junction between Zn0.625Cd0.375S0.8125Se0.1875 and MgS grown on GaAs(001)
functional: HSE06+SOC
CBO (MgS relative to Zn0.625Cd0.375S0.8125Se0.1875): 0.930 eV
VBO (Zn0.625Cd0.375S0.8125Se0.1875 relative to MgS): 1.136 eV
calculated energy gap of Zn0.625Cd0.375S0.8125Se0.1875: 2.468 eV
calculated energy gap of MgS: 4.534 eV

tetragonal Cu2CdGeSe4(001) covered by cubic YPd3(100)
functional: r2SCAN+rVV10
remark: this method failed a lab check: work of separation
interfacial work of separation: 1.86 J m⁻²

Ir(111) on top of AlN(10−10)
functional: r2SCAN+rVV10
metal–substrate distance: 2.18 Å

Zr3Pb in contact with ZrO2
functional: r2SCAN
remark: a learned potential made the glass; this method failed a lab check: effective work function on HfO₂
effective gate work function φm,eff: 3.708 eV